Computed values

Task: estimate the DFT (r2SCAN) result for Co2 Mn1 W1 in Fm-3m, #225.
Answer: mean atomic volume 12.7 A^3/atom

Task: estimate the DFT (r2SCAN) result for La1 Pd2 Ti4 in P4/nmm, #129.
Answer: mean atomic volume 19.0 A^3/atom